{"compound": "ferroelectric orthorhombic HfO2", "system": "(Al_Hf–Ta_Hf) defect complex, charge -1, spin 1/2, about C1 symmetry", "method": "PBEsol on HSE06 geometries", "remark": "the electron may be partly the host's own", "net spin on all the Al atoms [electrons]": 0.00, "net spin on all the Hf atoms [electrons]": 0.13, "net spin on all the O atoms [electrons]": 0.26, "net spin on all the Ta atoms [electrons]": 0.60}
{"compound": "α-Al2O3", "space_group": "R-3c", "system": "(C_Al–Ge_Al) defect complex, charge -1, spin 1/2, about C3 symmetry", "method": "DD-PBE0 on HSE06 geometries", "remark": "this charge is never the stable one", "net spin on all the Al atoms [electrons]": 0.02, "net spin on all the C atoms [electrons]": 0.02, "net spin on all the Ge atoms [electrons]": 0.47, "net spin on all the O atoms [electrons]": 0.49}
{"compound": "wurtzite AlN", "space_group": "P63mc", "system": "(S_N–Zr_Al) defect complex, charge -1, spin 1/2, about C1 symmetry", "method": "PBEsol on HSE06 geometries", "remark": "the ground state is unsure", "net spin on all the Al atoms [electrons]": 0.28, "net spin on all the N atoms [electrons]": 0.23, "net spin on all the S atoms [electrons]": 0.07, "net spin on all the Zr atoms [electrons]": 0.43}
{"compound": "HfZrO4", "space_group": "Pc", "system": "Al on Hf's site next to F on O's site, polar orthorhombic phase, Hf and Zr in alternate (001) planes, charge +1, spin 1/2, on the O site with 2 Hf and 1 Zr at a mean 2.11 Å, about C1 symmetry", "method": "DD-PBE0 on HSE06 geometries", "remark": "a lower, rearranged state exists", "net spin on all the Al atoms [electrons]": -0.01, "net spin on all the F atoms [electrons]": 0.00, "net spin on all the Hf atoms [electrons]": -0.01, "net spin on all the O atoms [electrons]": 1.02, "net spin on all the Zr atoms [electrons]": -0.01}
{"compound": "monoclinic ZrO2", "space_group": "P21/c", "system": "(Al_Zr–H_i) defect complex, charge -1, spin 1/2, about C1 symmetry", "method": "r²SCAN on HSE06 geometries", "remark": "this charge is never the stable one", "net spin on all the Al atoms [electrons]": 0.00, "net spin on all the H atoms [electrons]": 0.01, "net spin on all the O atoms [electrons]": 0.29, "net spin on all the Zr atoms [electrons]": 0.70}